The reaction O-[C3H9Si]* + RuCp2 → O-Ru(C5H5)* + [C3H9Si]C5H5 (RuCp2 = bis(cyclopentadienyl)ruthenium) at a full inhibitor layer of (dimethylamino)trimethylsilane (bound by SiMe3(NMe2) + H* → SiC3H9* + C2H7N; 2.8 per nm²), less one molecule per cell, on amorphous SiO2 surface bearing 4.1 OH groups per nm² (supercell area of 1.45 nm²) was studied in r2SCAN+rVV10 (remark: an unconfirmed saddle; one patch of a glass that a learned potential made; the slab has a lower form), where its Bader charge of the reacting O atom at the transition state equals -1.58 e, its Bader charge of the reacting Si atom at the transition state equals 2.85 e, its Bader charge of the reacting Ru atom at the transition state equals 0.79 e and its Bader charge of the reacting C atom at the transition state equals -0.37 e.
Within r2SCAN+rVV10, the reaction SiHCl3(g) → SiCl3* + H* (dissociative adsorption) at the two atoms of one dimer (bare Ge and bare Ge) on clean Si(001)-2×1 (2.36 nm² cell) is found to have a d(Si–Ge) at the TS (bond formed) of 2.80 angstrom, a d(H–Ge) at the TS (bond formed) of 1.81 angstrom, a TS bond length of the Si–H bond that is cleaved of 1.61 angstrom and a lower bound on the imaginary mode frequency at the first-order saddle point of 95 cm^-1.